Compound	Space group	System	Theory	Remark	Ionization energy [eV]	expt.
sodium rhenium iodide Na₂ReI₆	R3̄, rhombohedral	two-dimensional crystal, 2 layers thick	PBE0@PBE	-	7.14	-
indium(II) sulfide	C2/m, monoclinic	two-dimensional crystal, 1L	LDA	-	5.97	-
elemental silicon	-	(111) surface plane, 9.4 Å layer with hydrogen surface passivation	r2SCAN	-	4.99	-
In₆P₅As	Cm, monoclinic	(010) surface plane, 18.8 Å thick	PBEsol	-	5.09	-
potassium lutetium tetrafluoride	R3̄m, rhombohedral	(112̄0) surface plane, 3.9 Å thick	PBE	-	7.28	-
Bi₂Sb₂S₃Te₃	-	two-dimensional crystal	HSEsol	-	5.81	-
α-caesium perrhenate	I4₁/amd, tetragonal	(001) surface plane, 14.7 Å thick	HSE06@PBE	-	8.51	-
CsCNS	Pnma, orthorhombic	(100) surface plane, 12.3 Å thick	r2SCAN	-	5.78	-
Zn₄CdS₄Se	R3m, rhombohedral	(112̄0) surface plane, 5.8 Å thick	PBEsol	-	5.89	-
silver tin telluride Ag₂SnTe₃	Imm2, orthorhombic	(100) surface plane, 4.6 Å thick	LDA	-	5.01	-
wurtzite germanium carbide	-	(101̄0) surface plane, 14.1 Å layer with hydrogen surface passivation	PBE+D3(BJ)	-	4.36	-
Ga₂TeSe	R3m, rhombohedral	two-dimensional crystal, 3 layers thick	r2SCAN+D4	doubtful	4.63	-
Sc₃Li₂NaN₃Cl₃	Cm, monoclinic	(010) surface plane, 15.0 Å thick	r2SCAN	-	5.07	-
C	Fd-3m	(110) surface, 10.1 Å film, hydrogen-capped	HSE06@PBE	-	3.63	-
4H-stannic sulfide	P6₃mc, hexagonal	two-dimensional crystal, 2 layers thick	HSE06+D3(BJ)	-	7.30	SnS2 (P-3m1): ionisation energy 6.44 eV (single crystal, 300 K, slight surface contamination, possible band bending, XPS)
indium(II) telluride	P6̄m2, hexagonal	two-dimensional crystal, 3 layers thick	LDA	-	4.98	-
scandium indium oxide ScInO₃	R3̄, rhombohedral	(0001) surface plane, 9.6 Å thick	LDA	-	6.71	-
CuPt-ordered AlGaAs₂	-	(112̄0) surface plane, 4.0 Å thick	PBE	-	5.40	-
NaSbTe2	P3m1	(11-20) surface, 7.8 Å film	PBEsol	doubtful: the cells may differ in a second way, such as a distortion that only some of them made, so their differences needn't come from the stated change	5.11	-
tetragonal γ-lithium metaaluminate	-	(001) surface plane, 6.3 Å thick	HSE06@PBE	-	7.67	-
indium mononitride	-	(112̄0) surface plane, 7.1 Å thick	LDA	-	5.63	-
magnesium zinc oxide MgZnO₂	P3m1, trigonal	(112̄0) surface plane, 6.5 Å thick	PBE	-	5.53	-
CdI2-type platinum(IV) selenide	-	two-dimensional crystal, 1L	LDA	-	5.83	-
SnGeSi	C2/m	(110) surface, 7.9 Å film, hydrogen-capped	PW91	-	5.00	-